DFT results

## PtS₄F (P1̄), CB electrons
r2SCAN with spin–orbit coupling results
thermopower at 900 K for a doping level of 1e+18 cm⁻³: -773 uV/K
thermopower at 900 K for a doping level of 1e+19 cm⁻³: -574 uV/K
thermopower at 900 K for a doping level of 1e+20 cm⁻³: -377 uV/K
thermopower at 900 K for a doping level of 1e+21 cm⁻³: -187 uV/K

## C₆H₁₆N₂O₁₀Te₂V₂ (P1̄), CB electrons
HSE06 with spin–orbit coupling results
thermopower at 900 K for a doping level of 1e+18 cm⁻³: -746 uV/K
thermopower at 900 K for a doping level of 1e+19 cm⁻³: -548 uV/K
thermopower at 900 K for a doping level of 1e+20 cm⁻³: -349 uV/K
thermopower at 900 K for a doping level of 1e+21 cm⁻³: -144 uV/K

## C2H5LiS (P21/c), holes
r2SCAN with spin–orbit coupling results
thermopower at 900 K for a doping level of 1e+18 cm⁻³: 796 uV/K
thermopower at 900 K for a doping level of 1e+19 cm⁻³: 597 uV/K
thermopower at 900 K for a doping level of 1e+20 cm⁻³: 398 uV/K
thermopower at 900 K for a doping level of 1e+21 cm⁻³: 194 uV/K

## Cs2LiVO4 (Cmc21), holes
r2SCAN with spin–orbit coupling results
remark: The holes are so heavy that they may hop rather than move in bands, which the calculation assumes
thermopower at 900 K for a doping level of 1e+18 cm⁻³: 858 uV/K
thermopower at 900 K for a doping level of 1e+19 cm⁻³: 660 uV/K
thermopower at 900 K for a doping level of 1e+20 cm⁻³: 461 uV/K
thermopower at 900 K for a doping level of 1e+21 cm⁻³: 263 uV/K

## tin dioxide (Pbcn), CB electrons
HSE06 with spin–orbit coupling results
thermopower at 900 K for a doping level of 1e+18 cm⁻³: -447 uV/K
thermopower at 900 K for a doping level of 1e+19 cm⁻³: -254 uV/K
thermopower at 900 K for a doping level of 1e+20 cm⁻³: -94 uV/K

## rock salt erbium arsenide, p-type transport
HSE06 results
thermopower at 900 K for a doping level of 1e+18 cm⁻³: -14 uV/K
thermopower at 900 K for a doping level of 1e+19 cm⁻³: -14 uV/K
thermopower at 900 K for a doping level of 1e+20 cm⁻³: -10 uV/K
thermopower at 900 K for a doping level of 1e+21 cm⁻³: 32 uV/K

## monoclinic Y₂MoO₆, p-type transport
HSE06 with spin–orbit coupling results
thermopower at 900 K for a doping level of 1e+18 cm⁻³: 705 uV/K
thermopower at 900 K for a doping level of 1e+19 cm⁻³: 506 uV/K
thermopower at 900 K for a doping level of 1e+20 cm⁻³: 307 uV/K
thermopower at 900 K for a doping level of 1e+21 cm⁻³: 100 uV/K

## niobium tetratelluride (P4/mcc), p-type transport
HSE06 with spin–orbit coupling results
thermopower at 900 K for a doping level of 1e+18 cm⁻³: -15 uV/K
thermopower at 900 K for a doping level of 1e+19 cm⁻³: -15 uV/K
thermopower at 900 K for a doping level of 1e+20 cm⁻³: -16 uV/K
thermopower at 900 K for a doping level of 1e+21 cm⁻³: -20 uV/K

## CdBeTe₂ (Pmn2₁), p-type transport
r2SCAN with spin–orbit coupling results
thermopower at 900 K for a doping level of 1e+18 cm⁻³: 601 uV/K
thermopower at 900 K for a doping level of 1e+19 cm⁻³: 404 uV/K
thermopower at 900 K for a doping level of 1e+20 cm⁻³: 218 uV/K
thermopower at 900 K for a doping level of 1e+21 cm⁻³: 72 uV/K

## ordered Cd₀.₅Zn₀.₅GeP₂ (I4̄), p-type transport
HSE06 with spin–orbit coupling results
thermopower at 900 K for a doping level of 1e+18 cm⁻³: 687 uV/K
thermopower at 900 K for a doping level of 1e+19 cm⁻³: 490 uV/K
thermopower at 900 K for a doping level of 1e+20 cm⁻³: 296 uV/K
thermopower at 900 K for a doping level of 1e+21 cm⁻³: 129 uV/K

## BaIrP (P2₁3), p-type transport
r2SCAN with spin–orbit coupling results
remark: The undoped crystal's own electrons and holes change the coefficient by 10 μV/K or more up to 10²¹ per cm³ at 300 K, up to 10²¹ at 600 K and up to 10²¹ at 900 K, and the second set's often at heavier doping and lower temperature too. Those values, of which some even have their sign reversed, hang on the overlap, and on giving electrons and holes the same relaxation time. r2SCAN can close a real gap. HSE06 gives these bands no gap
thermopower at 900 K for a doping level of 1e+18 cm⁻³: 3 uV/K
thermopower at 900 K for a doping level of 1e+19 cm⁻³: 3 uV/K
thermopower at 900 K for a doping level of 1e+20 cm⁻³: 4 uV/K
thermopower at 900 K for a doping level of 1e+21 cm⁻³: 10 uV/K

## Ba₂CuO₂Cl (R3̄m), p-type transport
HSE06 with spin–orbit coupling results
remark: The holes are so heavy that they may hop rather than move in bands, which the calculation assumes
thermopower at 900 K for a doping level of 1e+18 cm⁻³: 882 uV/K
thermopower at 900 K for a doping level of 1e+19 cm⁻³: 684 uV/K
thermopower at 900 K for a doping level of 1e+20 cm⁻³: 485 uV/K
thermopower at 900 K for a doping level of 1e+21 cm⁻³: 285 uV/K

## scandium fluoride (R3̄c), p-type transport
HSE06 with spin–orbit coupling results
remark: The holes are so heavy that they may hop rather than move in bands, which the calculation assumes
thermopower at 900 K for a doping level of 1e+18 cm⁻³: 915 uV/K
thermopower at 900 K for a doping level of 1e+19 cm⁻³: 717 uV/K
thermopower at 900 K for a doping level of 1e+20 cm⁻³: 518 uV/K
thermopower at 900 K for a doping level of 1e+21 cm⁻³: 320 uV/K

## Ca3V2O8 (C2/m), electrons
HSE06 with spin–orbit coupling results
thermopower at 900 K for a doping level of 1e+18 cm⁻³: -791 uV/K
thermopower at 900 K for a doping level of 1e+19 cm⁻³: -593 uV/K
thermopower at 900 K for a doping level of 1e+20 cm⁻³: -395 uV/K
thermopower at 900 K for a doping level of 1e+21 cm⁻³: -200 uV/K

## Sr₂Hf₃O₈ (C2/m), p-type transport
HSE06 with spin–orbit coupling results
thermopower at 900 K for a doping level of 1e+18 cm⁻³: 832 uV/K
thermopower at 900 K for a doping level of 1e+19 cm⁻³: 633 uV/K
thermopower at 900 K for a doping level of 1e+20 cm⁻³: 435 uV/K
thermopower at 900 K for a doping level of 1e+21 cm⁻³: 241 uV/K

## rhombohedral tricalcium silicate (R3m), p-type transport
HSE06 with spin–orbit coupling results
thermopower at 900 K for a doping level of 1e+18 cm⁻³: 744 uV/K
thermopower at 900 K for a doping level of 1e+19 cm⁻³: 545 uV/K
thermopower at 900 K for a doping level of 1e+20 cm⁻³: 346 uV/K
thermopower at 900 K for a doping level of 1e+21 cm⁻³: 136 uV/K

## scheelite-type potassium perrhenate, CB electrons
r2SCAN with spin–orbit coupling results
thermopower at 900 K for a doping level of 1e+18 cm⁻³: -806 uV/K
thermopower at 900 K for a doping level of 1e+19 cm⁻³: -608 uV/K
thermopower at 900 K for a doping level of 1e+20 cm⁻³: -410 uV/K
thermopower at 900 K for a doping level of 1e+21 cm⁻³: -218 uV/K

## β-LiErO₂, p-type transport
r2SCAN with spin–orbit coupling results
thermopower at 900 K for a doping level of 1e+18 cm⁻³: 832 uV/K
thermopower at 900 K for a doping level of 1e+19 cm⁻³: 634 uV/K
thermopower at 900 K for a doping level of 1e+20 cm⁻³: 435 uV/K
thermopower at 900 K for a doping level of 1e+21 cm⁻³: 235 uV/K

## Fe₃Al₂Si₃ (P1̄), p-type transport
r2SCAN with spin–orbit coupling results
remark: The undoped crystal's own electrons and holes change the coefficient by 10 μV/K or more up to 10¹⁹ per cm³ at 600 K and up to 10²⁰ at 900 K, and the second set's often at heavier doping and lower temperature too. Those values hang on the gap, and on giving electrons and holes the same relaxation time. HSE06 gives these bands a gap of 1.00 eV
thermopower at 900 K for a doping level of 1e+18 cm⁻³: 192 uV/K
thermopower at 900 K for a doping level of 1e+19 cm⁻³: 202 uV/K
thermopower at 900 K for a doping level of 1e+20 cm⁻³: 236 uV/K
thermopower at 900 K for a doping level of 1e+21 cm⁻³: 123 uV/K

## Ca3AsCl3 (Pm-3m), holes
r2SCAN with spin–orbit coupling results
thermopower at 900 K for a doping level of 1e+18 cm⁻³: 637 uV/K
thermopower at 900 K for a doping level of 1e+19 cm⁻³: 440 uV/K
thermopower at 900 K for a doping level of 1e+20 cm⁻³: 252 uV/K
thermopower at 900 K for a doping level of 1e+21 cm⁻³: 116 uV/K

## ordered Ba₁.₅Sr₀.₅NF (Cm), CB electrons
HSE06 with spin–orbit coupling results
thermopower at 900 K for a doping level of 1e+18 cm⁻³: -672 uV/K
thermopower at 900 K for a doping level of 1e+19 cm⁻³: -474 uV/K
thermopower at 900 K for a doping level of 1e+20 cm⁻³: -279 uV/K
thermopower at 900 K for a doping level of 1e+21 cm⁻³: -106 uV/K

## Li₂C₆H₄O₈S₂·2H₂O (P1̄), p-type transport
HSE06 with spin–orbit coupling results
remark: The holes are so heavy that they may hop rather than move in bands, which the calculation assumes
thermopower at 900 K for a doping level of 1e+18 cm⁻³: 766 uV/K
thermopower at 900 K for a doping level of 1e+19 cm⁻³: 568 uV/K
thermopower at 900 K for a doping level of 1e+20 cm⁻³: 368 uV/K
thermopower at 900 K for a doping level of 1e+21 cm⁻³: 160 uV/K

## TiSn₇O₁₆ (Immm), p-type transport
r2SCAN with spin–orbit coupling results
thermopower at 900 K for a doping level of 1e+18 cm⁻³: 694 uV/K
thermopower at 900 K for a doping level of 1e+19 cm⁻³: 496 uV/K
thermopower at 900 K for a doping level of 1e+20 cm⁻³: 300 uV/K
thermopower at 900 K for a doping level of 1e+21 cm⁻³: 118 uV/K

## ordered Ba₀.₅Sr₀.₅As₃ (Cm), p-type transport
HSE06 with spin–orbit coupling results
thermopower at 900 K for a doping level of 1e+18 cm⁻³: -3 uV/K
thermopower at 900 K for a doping level of 1e+19 cm⁻³: 13 uV/K
thermopower at 900 K for a doping level of 1e+20 cm⁻³: 110 uV/K

## CaBi₄S₇ (Cm), CB electrons
HSE06 with spin–orbit coupling results
thermopower at 900 K for a doping level of 1e+18 cm⁻³: -509 uV/K
thermopower at 900 K for a doping level of 1e+19 cm⁻³: -323 uV/K
thermopower at 900 K for a doping level of 1e+20 cm⁻³: -139 uV/K

## PdGeSeS2 (C2/m), electrons
r2SCAN with spin–orbit coupling results
thermopower at 900 K for a doping level of 1e+18 cm⁻³: -670 uV/K
thermopower at 900 K for a doping level of 1e+19 cm⁻³: -477 uV/K
thermopower at 900 K for a doping level of 1e+20 cm⁻³: -287 uV/K
thermopower at 900 K for a doping level of 1e+21 cm⁻³: -134 uV/K

## zinc telluride (F4̄3m), CB electrons
HSE06 with spin–orbit coupling results
thermopower at 900 K for a doping level of 1e+18 cm⁻³: -418 uV/K
thermopower at 900 K for a doping level of 1e+19 cm⁻³: -246 uV/K
thermopower at 900 K for a doping level of 1e+20 cm⁻³: -178 uV/K

## SrLuCuS₃ (Cmcm), CB electrons
r2SCAN with spin–orbit coupling results
thermopower at 900 K for a doping level of 1e+18 cm⁻³: -583 uV/K
thermopower at 900 K for a doping level of 1e+19 cm⁻³: -385 uV/K
thermopower at 900 K for a doping level of 1e+20 cm⁻³: -197 uV/K
thermopower at 900 K for a doping level of 1e+21 cm⁻³: -62 uV/K

## tungsten trioxide (Cmcm), CB electrons
HSE06 with spin–orbit coupling results
thermopower at 900 K for a doping level of 1e+18 cm⁻³: -664 uV/K
thermopower at 900 K for a doping level of 1e+19 cm⁻³: -467 uV/K
thermopower at 900 K for a doping level of 1e+20 cm⁻³: -279 uV/K
thermopower at 900 K for a doping level of 1e+21 cm⁻³: -108 uV/K

## La₂Ti₂O₅S₂ (I4/mmm), CB electrons
HSE06 with spin–orbit coupling results
thermopower at 900 K for a doping level of 1e+18 cm⁻³: -667 uV/K
thermopower at 900 K for a doping level of 1e+19 cm⁻³: -469 uV/K
thermopower at 900 K for a doping level of 1e+20 cm⁻³: -271 uV/K
thermopower at 900 K for a doping level of 1e+21 cm⁻³: -90 uV/K

## Ag₂HgSiSe₄ (I4̄2m), p-type transport
HSE06 with spin–orbit coupling results
thermopower at 900 K for a doping level of 1e+18 cm⁻³: 583 uV/K
thermopower at 900 K for a doping level of 1e+19 cm⁻³: 539 uV/K
thermopower at 900 K for a doping level of 1e+20 cm⁻³: 344 uV/K
thermopower at 900 K for a doping level of 1e+21 cm⁻³: 163 uV/K

## La₅YN₆ (C2/m), p-type transport
r2SCAN with spin–orbit coupling results
remark: The undoped crystal's own electrons and holes change the coefficient by 10 μV/K or more up to 10¹⁸ per cm³ at 300 K, up to 10²⁰ at 600 K and up to 10²⁰ at 900 K, and the second set's often at heavier doping and lower temperature too. Those values, of which some even have their sign reversed, hang on the gap, and on giving electrons and holes the same relaxation time. r2SCAN usually makes a gap too narrow. HSE06 gives these bands a gap of 0.74 eV
thermopower at 900 K for a doping level of 1e+18 cm⁻³: -120 uV/K
thermopower at 900 K for a doping level of 1e+19 cm⁻³: -98 uV/K
thermopower at 900 K for a doping level of 1e+20 cm⁻³: 138 uV/K
thermopower at 900 K for a doping level of 1e+21 cm⁻³: 188 uV/K